First-principles data

Calculations on a slab model of the (110) surface of CdHf (about 9 Å thick ({100} on the underlying cubic axes), with Li for the outermost Cd) with DFT-PBEsol yield a mean distance to the nearest neighbour of 2.898 Å, a height between the outermost atoms of 6.214 Å and a distance from a replaced site to the nearest atom of the rest of the film of 2.873 Å.

Calculations on the MgO(110) surface (19.3 Å film) with DFT (r2SCAN) yield a mean distance to the nearest neighbour of 2.068 Å, a distance between the film's outermost nuclei of 17.74 Å and a shortest distance between two atoms of 1.999 Å.